First-principles data

Compound; Symmetry; Case; Theory; Remark; Result; measured
Cs4Sb2IBrCl10; Cmmm; -; HSEsol; -; theoretical band gap 0.44 eV; -
NbWO4; P2/c; -; r²SCAN+U; -; "spin-spiral energy gain over the lowest collinear state 0.0 meV per magnetic atom; magnitude of the spin-spiral wave vector q 0 ° per nm; deviation from collinearity of the nearest mutually rotated spins in the spin spiral 0.00 °; portion of the energy cost of twisting the magnetic order offset by frustrated couplings 10 %"; -
Th2Fe9Si; #156; -; DFT-r2SCAN; -; total magnetic moment per atom 0.00 μ_B/atom; -
(ClOF3)(ClF3); P212121; -; r²SCAN+rVV10; -; total magnetic moment per atom 0.00 μ_B/atom; -
YVO4 (yttrium orthovanadate); #125; -; DFT-r2SCAN; -; "volumetric mass density 4.83 g/cc; energy relative to the most stable decomposition products 77 meV per atom; energy of cohesion 6.58 eV per atom"; YVO4 (zircon, I41/amd): density 4.25 g/cm³ (calculated from X-ray cell)
pyr-iron trifluoride; -; -; r²SCAN+U; -; "volumetric mass density 2.69 g/cc; energy relative to the most stable decomposition products 31 meV per atom"; FeF3 (R-3c): density 3.52 g/cm³ (293 K)
YCr2As3; #11; -; r²SCAN+rVV10; -; volume 19.1 A^3/atom; -
Sc2O3 (scandium(III) oxide); #70; without spin polarization; DFT-r2SCAN; -; "volumetric mass density 3.61 g/cc; energy of cohesion 7.02 eV per atom"; "Sc2O3 (Ia-3): cohesive energy 7.07 eV per atom (heats of formation); Sc2O3 (cubic, Ia-3): density 3.85 g/cm³"
Nb2V5O10; P-1; (01-1) surface; DFT-r2SCAN; -; γ_surf 1.06 J m⁻²; -
Cu3NbO4; #121; -; DFT-r2SCAN; -; "volumetric mass density 5.84 g/cc; energy relative to the most stable decomposition products 206 meV per atom; energy of cohesion 5.03 eV per atom; density of states at the Fermi level 0.04 per eV per atom"; -
Ti2VCN2; I4/mmm; no spin; DFT-r2SCAN; -; bulk elastic modulus 296 GPa; -
CoNiAs(111); #38; -; DFT-r2SCAN; -; γ_surf 1.19 J m⁻²; -
CaMnFe4O8; #160; -; r²SCAN+U; -; volume 11.7 A^3/atom; -
Ni9O10; #2; -; r²SCAN+U; -; "volumetric mass density 6.39 g/cc; energy relative to the most stable decomposition products 42 meV per atom"; -
Bi25FeO40; #195; -; r²SCAN+U; the magnetic order is undecided; total magnetic moment per atom 0.08 μ_B/atom; -
As2Se3 (arsenic(III) selenide); #12; (11-1) surface; r²SCAN+D4; -; γ_surf 0.21 J m⁻²; -